DFT (r2SCAN) run on Li₄AlSbO₆ [C2, No. 5] finished: elastic constant (C44) = 49.5 GPa, elastic constant (C55) = 54.8 GPa, elastic constant (C66) = 107 GPa, elastic constant (C15) = 28.5 GPa, elastic constant (C25) = -26.1 GPa, elastic constant (C35) = 1.3 GPa
DFT (r2SCAN) run on Ni₅Zn₄Al [P4/mmm, No. 123] finished: colour CIELAB (L*) = 79, colour CIELAB (a*) = 0.00, colour CIELAB (b*) = 16, colour CIELAB (C*) = 16
DFT (r2SCAN) run on BaSrAl₂Ge₂ [P-3m1, No. 164] finished: shear modulus = 38.3 GPa, Young's modulus = 91.3 GPa, Poisson ratio = 0.19, density = 4.35 g/cm³, hydrostatic bulk modulus = 47.2 GPa, universal anisotropy index = 0.26
DFT (r2SCAN) run on TaSn [P2₁3, No. 198] finished: plasma frequency = 3.78 eV, rms Fermi velocity = 5.57 ×10⁵ m/s, resistivity times mean free path = 19.6 ×10⁻¹⁶ Ω m²
DFT (r2SCAN) run on La₂Am [R-3m, No. 166] finished: interband ε2 (0.5 eV) = 67, interband ε2 (0.75 eV) = 50, interband ε2 (1 eV) = 41, interband ε2 (1.25 eV) = 38, interband ε2 (1.5 eV) = 34, interband ε2 (2 eV) = 24
DFT (r2SCAN) run on barium peroxide [Pnma, No. 62] finished: mean Bader charge (Ba) = 1.59 e, mean Bader charge (O) = -0.80 e
DFT (r2SCAN) run on Hf₂ZrAu₆ [C2/m, No. 12] finished: states at the Fermi level per eV per atom of its element (Hf 5d) = 0.81, states at the Fermi level per eV per atom of its element (Zr 4d) = 1.36, states at the Fermi level per eV per atom of its element (Au 5d) = 0.091
DFT (r2SCAN) run on ZrRh₆Si₄ [P-6m2, No. 187] finished: elastic constant (C11) = 358 GPa, elastic constant (C12) = 152 GPa, elastic constant (C13) = 193 GPa, elastic constant (C33) = 329 GPa, elastic constant (C44) = 110 GPa